Computed values

Within transition-state theory on rev-vdW-DF2//r2SCAN+rVV10, the reaction Mo(CO)6 → Mo(CO)5* + CO at a full inhibitor layer of trimethoxy(propyl)silane (bound by Si(nPr)(OMe)3 + H* → SiC5H13O2* + CH4O; 2.8 per nm²) on amorphous SiO2 surface with an OH density of 4.1 nm⁻² (10 Pa gas pressure, 1.45 nm² cell) (remark: not checked against measurements; from a constrained structure, not a true saddle; one patch of a glass that a learned potential made; the final products' energy is unknown; the slab has a lower form; with estimated vibrations) is found to have a common logarithm of the net per-site reaction rate in s⁻¹ at 150 °C, competition from other reactions ignored of -43.6, a common logarithm of the net per-site reaction rate in s⁻¹ at 250 °C, competition from other reactions ignored of -35.4 and a common logarithm of the net per-site reaction rate in s⁻¹ at 350 °C, competition from other reactions ignored of -29.7.
The reaction Si-H* + Ru(tmm)(CO)3 → Si-Ru(CO)3(tmm·H)* (Ru(tmm)(CO)3 = tricarbonyl(trimethylenemethane)ruthenium) on Si0.5Ge0.5(100)-(2×1), with one H on each dimer atom (1.22 nm² cell, gas at 10 Pa) was studied in transition-state theory on r2SCAN+rVV10 (remark: this method missed its lab check on sticking probabilities; from a constrained structure, not a true saddle; one random arrangement of the alloy; with estimated vibrations), where its common logarithm of the net per-site reaction rate in s⁻¹ at 150 °C, competition from other reactions ignored equals -17.5, its common logarithm of the net per-site reaction rate in s⁻¹ at 250 °C, competition from other reactions ignored equals -14.3, its common logarithm of the net per-site reaction rate in s⁻¹ at 350 °C, competition from other reactions ignored equals -12.1 and its common logarithm of the net per-site reaction rate in s⁻¹ at 450 °C, competition from other reactions ignored equals -10.5.
The reaction BCl3 → BCl2* + Cl* on buckled-dimer p(2×2) phase of the clean (100) face of germanium (10 Pa gas pressure, 1.28 nm² cell) was studied in transition-state theory on HSE06-D3(BJ)//r2SCAN+rVV10 (remark: r2SCAN+rVV10 missed its lab check on sticking probabilities; a by-product's leaving isn't counted; a lower path may exist; no saddle was found; the adsorbed molecule has a nearly broken bond; the product can fall back, so it assumes a further step that takes 1 s), where its common logarithm of the net per-site reaction rate in s⁻¹ at 150 °C, competition from other reactions ignored equals 3.9, its common logarithm of the net per-site reaction rate in s⁻¹ at 250 °C, competition from other reactions ignored equals 1.0, its common logarithm of the net per-site reaction rate in s⁻¹ at 350 °C, competition from other reactions ignored equals -1.0 and its common logarithm of the net per-site reaction rate in s⁻¹ at 450 °C, competition from other reactions ignored equals -2.4.
Within transition-state theory on rev-vdW-DF2//r2SCAN+rVV10, the reaction SiMe3(NMe2) → SiMe3* + NMe2* (SiMe3(NMe2) = (dimethylamino)trimethylsilane) on clean Cu(111) (10 Pa gas pressure, 0.88 nm² cell) (remark: this method missed its lab check on sticking probabilities; the product can fall back, so it assumes a further step that takes 1 s; with estimated vibrations) is found to have a common logarithm of the net per-site reaction rate in s⁻¹ at 150 °C, competition from other reactions ignored of -14.2, a common logarithm of the net per-site reaction rate in s⁻¹ at 250 °C, competition from other reactions ignored of -12.7, a common logarithm of the net per-site reaction rate in s⁻¹ at 350 °C, competition from other reactions ignored of -12.7 and a common logarithm of the net per-site reaction rate in s⁻¹ at 450 °C, competition from other reactions ignored of -12.8.
Within transition-state theory on r2SCAN+rVV10, the reaction NH2* + HCOOH → O2CH* + NH3 on amorphous Si3N4 with 4.3 NH2 and 4.3 NH per nm² (1.16 nm² cell, gas at 10 Pa) (remark: this method missed its lab check on sticking probabilities; its edge-sharing tetrahedra may be unusually reactive; one patch of a glass that a learned potential made; the slab has a lower form) is found to have a common logarithm of the net per-site reaction rate in s⁻¹ at 150 °C, competition from other reactions ignored of 0.6, a common logarithm of the net per-site reaction rate in s⁻¹ at 250 °C, competition from other reactions ignored of 0.5, a common logarithm of the net per-site reaction rate in s⁻¹ at 350 °C, competition from other reactions ignored of 0.5 and a common logarithm of the net per-site reaction rate in s⁻¹ at 450 °C, competition from other reactions ignored of 0.5.
Within transition-state theory on ωB97M-V//r2SCAN+rVV10, the reaction Hf(NMe2)4 → HfC8H24N4(H)* (in which the surface's O-H bond parts, with what it took from the surface in brackets; Hf(NMe2)4 = tetrakis(dimethylamido)hafnium) at a full inhibitor layer of pivalic acid (bound by tBuCOOH + OH* → C5H9O2* + H2O; 3.3 per nm²), less one molecule per cell, on amorphous HfO2 surface with an OH density of 6.7 nm⁻² (10 Pa gas pressure, 1.19 nm² cell) (remark: not checked against measurements; a product has no bond to the surface, and might desorb; an unconfirmed saddle; one patch of a glass that a learned potential made; the product can fall back, so it assumes a further step that takes 1 s; with estimated vibrations) is found to have a common logarithm of the net per-site reaction rate in s⁻¹ at 150 °C, competition from other reactions ignored of -14.4, a common logarithm of the net per-site reaction rate in s⁻¹ at 250 °C, competition from other reactions ignored of -15.6 and a common logarithm of the net per-site reaction rate in s⁻¹ at 350 °C, competition from other reactions ignored of -16.5.
Within transition-state theory on optB88-vdW//r2SCAN+rVV10, the reaction NMe3 → C3H8N* + H* (by C-H scission; NMe3 = trimethylamine) on bare Ru(0001) (1.01 nm² cell, gas at 10 Pa) (remark: r2SCAN+rVV10 missed its lab check on sticking probabilities; assumes that the H is carried off) is found to have a common logarithm of the net per-site reaction rate in s⁻¹ at 150 °C, competition from other reactions ignored of 4.5, a common logarithm of the net per-site reaction rate in s⁻¹ at 250 °C, competition from other reactions ignored of 4.5, a common logarithm of the net per-site reaction rate in s⁻¹ at 350 °C, competition from other reactions ignored of 4.4 and a common logarithm of the net per-site reaction rate in s⁻¹ at 450 °C, competition from other reactions ignored of 4.2.
The reaction Hf(MeCp)2Me(OMe) → C14H19HfO* + H* (by C-H scission; Hf(MeCp)2Me(OMe) = methoxo(methyl)bis(methylcyclopentadienyl)hafnium) at a full inhibitor layer of 3-hexyne (bound by hexyne → C6H9* + ½ H2; 3.4 per nm²), less one molecule per cell, on clean W(110) (10 Pa gas pressure, 1.48 nm² cell) was studied in transition-state theory on rev-vdW-DF2//r2SCAN+rVV10 (remark: not checked against measurements; an unconfirmed saddle; assumes that the H is carried off; with estimated vibrations), where its common logarithm of the net per-site reaction rate in s⁻¹ at 150 °C, competition from other reactions ignored equals -5.9, its common logarithm of the net per-site reaction rate in s⁻¹ at 250 °C, competition from other reactions ignored equals -5.6 and its common logarithm of the net per-site reaction rate in s⁻¹ at 350 °C, competition from other reactions ignored equals -5.4.